Simulation summary

Formula & Symmetry & Theory & Remark & Net moment [μB per atom] \\
\hline
Ga$_{10}$MnLa$_2$ & I4/mmm & PBEsol & - & 0.2 \\
Y4Rh7Ge6 & Im-3m & r2SCAN & - & 0.0 \\
NiZnSrO$_3$ & Pmmn & r²SCAN+U & - & 0.0 \\
silicon(II) oxide (SiO) & Pnma & r²SCAN+rVV10 & - & 0.0 \\
Ba$_2$K$_2$SCl$_4$ & C2/m & r2SCAN & - & 0.0 \\
Ni$_3$SrB$_3$ & P$\bar{1}$ & r2SCAN & - & 0.0 \\
GaCoMn$_2$Sc$_2$ & C2/m & r2SCAN & - & 1.1 \\
BaTaAg & P-3m1 & r2SCAN & the magnetic order is undecided & 0.0 \\
PrB$_2$O$_4$Cl & P2$_1$ & r²SCAN+rVV10 & 4f moments left out & 0.0 \\
CaRuInGe2 & P4/nmm & r2SCAN & - & 0.0 \\
Ag2ZnI4 & I-4 & r2SCAN & - & 0.0 \\
Zr$_5$Hf$_9$Ge$_2$O$_{32}$ & P1 & HSE06 & - & 0.0 \\
WHf$_6$Sb$_2$ & P$\bar{6}$2m & r2SCAN & - & 0.0 \\
Cd4TlAs3 & R-3m & r2SCAN & - & 0.0 \\
Nb$_2$SiO$_7$ & P$\bar{1}$ & r²SCAN+rVV10 & - & 0.0 \\
UMn$_2$CdO$_6$ & P$\bar{1}$ & r²SCAN+U & - & 0.0 \\
NaV3O6 & P21/c & r2SCAN & - & 0.4 \\
Bi2B9S9 & P-1 & r²SCAN+rVV10 & - & 0.0 \\
GeSi$_2$P$_4$ & P$\bar{1}$ & r²SCAN+rVV10 & - & 0.0 \\
Cu$_2$AgPO$_4$ & P$\bar{1}$ & r²SCAN+rVV10 & - & 0.0 \\
TiO$_4$C & Pnma & r²SCAN+rVV10 & - & 0.0 \\
Co$_4$Si$_7$ & R$\bar{3}$m & r2SCAN & - & 0.0 \\
Ru$_4$C & P2/m & r2SCAN & - & 0.0 \\
Mg2Ti3 & P4/nmm & r2SCAN & - & 0.0 \\